hybrid DFT (HSE06) predicts that the (100) facet of orthorhombic Ga<sub>2</sub>AsSb (Pmn2<sub>1</sub>, #31) (d<sub>slab</sub> = 8.3 Å) has an electron affinity of 3.74 eV. DFT-PBEsol gives a (110) film of Ca3SnSe4 (about 12 Å thick ({100} on the underlying cubic axes), with Mg for the outermost Ca) an electron affinity of 3.82 eV.